DFT results

Crystal  Symmetry  System  Theory  Remark  Highest zone-center phonon frequency [cm⁻¹]
L21 Fe2MnSi  -  +0.75% uniaxial strain parallel to [001]  HSE06  doubtful; without LO-TO splitting  437
Cu6BSn2  Fm-3m  -  PET-OMat-S (machine-learned potential)  without LO-TO splitting  492
tetragonal Al4AsPSb2  I-4  -  PBEsol  without LO-TO splitting  398
monoclinic Cl2HgSb2Se2  C2/m  -  PBEsol  without LO-TO splitting  201
monoclinic gallium telluride (Ga2Te3)  Cc  -  PET-OMAD-S (machine-learned potential)  without LO-TO splitting  232
NbWS4  Amm2  -  GFN1-xTB (tight binding)  doubtful: it relaxed to a cell whose proportions differ from the given one's by over 8%; without LO-TO splitting  430
orthorhombic intermetallic TiRhNiCu  Pmmm  -  r²SCAN  without LO-TO splitting  265
monoclinic ordered Ba0.5Sr0.5Bi5  C2/m  +2.25% shear deformation between [010] and [100]  PET-OMat-S (machine-learned potential)  doubtful: it relaxed to a cell whose proportions differ from the given one's by over 8%; without LO-TO splitting  97
tetragonal rubidium cesium magnesium chloride (RbCsMgCl4)  I4mm  -  PBEsol  without LO-TO splitting  270
tetragonal francium magnesium hydride (Fr2MgH4)  I4/mmm  -  r²SCAN  without LO-TO splitting  1066
orthorhombic barium calcium gallium oxide (BaCaGa4O8)  Imm2  pressurized to 15 GPa  PBEsol  without LO-TO splitting  812
orthorhombic magnesium cadmium telluride (MgCd5Te6)  C222  -  r²SCAN  without LO-TO splitting  248
Pb3Cd2SeTe4  R-3m  -  r²SCAN  without LO-TO splitting  137
TiV2Ga3  Cmmm  +2.4% uniaxial strain along [010]  HSE06  without LO-TO splitting  325
tetragonal ordered AgI0.75Br0.25  I-42m  -  r²SCAN+D3(BJ)  without LO-TO splitting  132
Ca4TeSe3  R-3m  -  r²SCAN  without LO-TO splitting  252